First-principles data

Within PET-OMat-S (machine-learned potential), Ba3Sr3Ir3Al2Ga (space group Cm) is found to have a heat of formation of -0.43 eV atom⁻¹.